Calculated properties

crystal & space group & system & functional & remark & result \\
\hline
Nd2Zn2I & P63/mmc & - & r²SCAN+rVV10 & 4f levels left out & theoretical E$_{g}$ 0.0 eV \\
Cs$_{2}$Nb$_{5}$O$_{8}$ & P4/mmm, no. 123 & - & DFT (r2SCAN) & - & B$_{0}$ 89 GPa \\
Ca$_{2}$ZnO$_{3}$ & Cmc2$_{1}$, no. 36 & - & DFT (r2SCAN) & - & V/N 15 Å³/atom \\
CaYO$_{2}$ & P4/mmm, no. 123 & - & DFT (r2SCAN) & - & G 90 GPa; tensile modulus 221 GPa \\
titanium dioxide(B) & - & - & the study of doping limits (r²SCAN, against HSE06's band edges) & - & p-type dopability limit above the valence band edge 1.77 eV; E$_{C}$ − E$_{F}$ at the n-type doping limit -0.58 eV \\
Ti12Tl5C8 & P-6m2 & (0001) surface & DFT (r2SCAN) & on (0001), next to Tl & dissociation barrier of adsorbed H$_{2}$O (r2SCAN) 1.55 eV; dissociative adsorption barrier of gas-phase H$_{2}$O (r2SCAN) 1.42 eV; dissociative chemisorption energy of H$_{2}$O with fragments on neighbouring sites at the r²SCAN level 0.95 eV; transition-state (TS) energy for H$_{2}$O splitting at the r2SCAN level 1.42 eV \\
Y2Pd6B & R-3m & (21-31) surface & DFT-PBEsol & - & work function φ 4.4 eV \\
lacunar spinel AlV$_{4}$S$_{8}$ & R3m, no. 160 & - & DFT (r2SCAN) & - & V/N 18 Å³/atom \\
Hf$_{10}$Ta$_{2}$Be$_{4}$HgSi$_{8}$Te$_{4}$ & C2/m, no. 12 & - & r²SCAN+rVV10 & - & B$_{0}$ 52 GPa \\
MgZr4Pt4Au2Pb4Sn & I-4 & (310) surface & r²SCAN+rVV10 & - & surface formation energy 1.4 J/m2 \\
PtSn$_{2}$O$_{6}$ & P4$_{2}$/mnm, no. 136 & - & hybrid DFT (HSE06) & - & theoretical minimum vertical gap between the valence and conduction bands 3.10 eV; theoretical energy gap including spin-orbit interaction 3.17 eV \\
Li$_{2}$TiS$_{3}$ & C2/m, no. 12 & S vacancy defect & the study of a defect in HSE06 (in r²SCAN+rVV10's lattice) & - & ΔE between deepest V_S level and nearest band edge (HSE06) 0.50 eV \\
K$_{2}$Cu$_{2}$TiS$_{4}$ & P4$_{2}$/mcm, no. 132 & - & DFT (r2SCAN) & - & G 20 GPa; tensile modulus 50 GPa \\
NaBaB$_{5}$O$_{9}$ & P2$_{1}$/c, no. 14 & - & DFT (r2SCAN) & - & G 25 GPa; tensile modulus 60 GPa \\
Ti2V3CrB2C4 & Amm2 & - & DFT (r2SCAN) & - & crystal density 5.51 g/cm^3; energy relative to the most stable decomposition products 48 meV/atom; cohesive energy E$_{c}$ 6.52 eV atom⁻¹; DOS at E$_{F}$ 0.38 per eV per atom \\
Pb$_{3}$Mg$_{2}$Nb$_{4}$O$_{18}$ & P2$_{1}$, no. 4 & - & hybrid DFT (HSE06) & - & theoretical minimum vertical gap between the valence and conduction bands 1.01 eV; theoretical energy gap including spin-orbit interaction 1.04 eV \\
Be$_{5}$CN$_{2}$ & I$\bar{4}$m2, no. 119 & - & DFT (r2SCAN) & - & crystal density 2.59 g/cm^3; energy relative to the most stable decomposition products 110 meV/atom; cohesive energy E$_{c}$ 5.28 eV atom⁻¹ \\
KMg$_{2}$(BF$_{4}$)F$_{4}$ & C2/m, no. 12 & - & DFT (r2SCAN) & - & E$_{form}$ -3.5 eV atom⁻¹ \\
Lu$_{6}$Sc$_{5}$SiO$_{17}$N & Cm, no. 8 & - & r²SCAN0 & - & crystal density 7.07 g/cm^3; energy relative to the most stable decomposition products 83 meV/atom \\
NaInTe & Cmcm, no. 63 & - & DFT (r2SCAN) & - & crystal density 4.59 g/cm^3; energy relative to the most stable decomposition products 3 meV/atom; cohesive energy E$_{c}$ 2.65 eV atom⁻¹ \\
ZrSb3 & Pmc21 & - & r²SCAN+D4 & - & crystal density 7.40 g/cm^3; energy relative to the most stable decomposition products 80 meV/atom; DOS at E$_{F}$ 0.33 per eV per atom \\
PbCu$_{16}$Hg$_{8}$Si$_{7}$Te$_{32}$ & P$\bar{4}$2m, no. 111 & - & HSEsol & - & theoretical E$_{g}$ 0.5 eV \\
SrBi2O6 & P-31m & - & hybrid DFT (HSE06) & - & E$_{form}$ -1.3 eV atom⁻¹ \\
Zr$_{2}$TiMoSi$_{2}$ & P$\bar{4}$m2, no. 115 & (001) surface & DFT (r2SCAN) & - & work function φ 2.8 eV \\